## CdSc2O (space group R-3m)
HISS results
electronic density of states near the Fermi level (within about 0.4 eV): 0.416 states/eV per atom

## Ba2Co3Rh3Pb4 (space group P6/mmm), 1 + 1 superlattice
PBEsol+SOC results
remark: doubtful
electronic density of states near the Fermi level (within about 0.4 eV): 0.916 states/eV per atom
highest spin moment of any atom: 0.474 μB